DFT results

At the PBE0-D3(BJ) level, the gas-phase reaction MgCpH → MgCp + H (remark: not checked against measurements) shows a bond dissociation enthalpy at 298 K of 280.7 kJ mol⁻¹ and a ΔS of reaction at T = 298 K and p = 1 bar of 110 J/(mol K).
According to transition-state theory on rev-vdW-DF2//r2SCAN+rVV10, the reaction [C6H6N]* + Hf(NMe2)4 → NMe2* + [C6H6N]Hf(NMe2)3 (Hf(NMe2)4 = tetrakis(dimethylamido)hafnium) at a full inhibitor layer of aniline (bound by aniline + OH* → C6H6N* + H2O; 4.2 per nm²), less one molecule per cell, on Cu2O(100) with 5.6 bridging OH/nm² (model of native copper oxide) (10 Pa gas pressure, 1.43 nm² cell) (remark: not checked against measurements; a higher saddle may lie on the way; an unconfirmed saddle; with estimated vibrations) has a log10[k(250 °C)/s⁻¹] for the adsorbed precursor state reacting of -16.4.
At the r2SCAN+rVV10 on rescaled PBEsol geometries level, the (3 3 -2) face of cubic Ta in Im-3m (unreconstructed (110) vicinal) (remark: not checked against measurements) shows a surface energy of 3.1 J/m².
According to DFT (PBEsol), tetragonal (P42/nmc) ZrO2 (clamped to the polar phase's (011) plane at +2% biaxial strain, in its own lowest orientation) (remark: not checked against measurements) has an average high-frequency dielectric constant ε_∞ of 5.47.
At the r2SCAN + transition-state theory with a kT/h prefactor level, a Si dangling bond (three O back bonds) near the interface of SiO2 with the polar faces of 4H-SiC (4.6 Å into the amorphous SiO2 from interface 1, the Si face, (0001), of 4H-SiC against SiO2, total charge 0, reaction: Si• + H2O → Si-OH + H) (remark: one path at one site in one model; a higher saddle may be missing; more than one step, with one saddle converged; not checked against measurements) shows a log10 of the ZPE-corrected forward rate constant in s⁻¹ at 125 °C of 5.5, a log10 of the ZPE-corrected forward rate constant in s⁻¹ at 400 °C of 8.8, a log10 of the reverse-reaction rate per second with zero-point vibrational energy correction, 125 °C of -4.1 and a log10 of the reverse-reaction rate per second with zero-point vibrational energy correction, 400 °C of 3.1.
According to HSE06 hybrid DFT, Ir on W's site in 2H-WSe2 in P63/mmc has a zero-phonon energy for electron capture at a centre of charge +1 of 0.88 eV, a reorganisation energy λ for electron capture by a centre of charge +1 of 0.09 eV, a mean phonon energy E_ph for capture of an electron by the +1 charge state of 19 meV, a lower bound on the Huang–Rhys factor S for electron capture in charge state +1 of 4.8, a classical barrier for electron capture by multiphonon emission at a center of charge +1 of 1.71 eV and a photoluminescence peak energy for radiative recombination of a conduction-band electron with the defect in charge state +1 of 0.79 eV.
At the r2SCAN+rVV10 level, Zr monovacancy in a freestanding 1T-phase ZrSe2 monolayer shows a stable charge state at midgap Fermi level of 0.00 e.
According to HSE06 on r2SCAN geometries, O substituting for Sb at the (111) coherent twin boundary in cubic GaSb in F-43m (twinned by rotation, not reflection, net charge +1) (remark: not checked against measurements) has a dopant segregation energy at the site closest to the fault plane, taken from the side of the polar fault with the lower dopant energy, negative values meaning segregation is favored of -0.061 eV.
At the r2SCAN + transition-state theory with r2SCAN vibrations level, Si–vacancy pair on the Ru sublattice in orthorhombic Ru2Si in Pnma (remark: this method missed its lab check on diffusion in compounds; a lower path may exist) shows a log10 of the defect diffusion coefficient along the b axis in cm²/s at 300 °C of -14.6.
According to r2SCAN meta-GGA, polar Pca2₁ HfO2 containing La on 6.25% of cation sites together with compensating O-site vacancies on 1.56% of O sites ((111) film, biaxial strain ε = -3%, one quasi-random cation arrangement in a Hf30La2O63 cell) (remark: not checked against measurements) has a calculated electronic band gap (counting any defect levels) of 4.2 eV.
At the r2SCAN+rVV10 level, a lone Ru ad-atom directly on InAs(110), with no layer in between (remark: functionals disagree on its spin) shows a shortest distance to an As atom at the transition state of the lowest-barrier hop of 2.30 Å, a Δz from the clean surface's topmost atom, at the saddle point of the hop with the lowest activation energy of 1.61 Å, a Bader partial charge at the lowest-barrier hop's transition state of -0.02 e and an unsigned Hirshfeld spin moment of the adatom in the transition state for the easiest hop of 1.82 Bohr magnetons.
According to ωB97X-D3(BJ), gaseous Zr(SH)3⁺ (singlet, cation of: tris(sulfanyl)zirconium) has a Hirshfeld partial charge on zirconium of 0.86 e and a q_Hirshfeld per SH ligand of 0.05 e.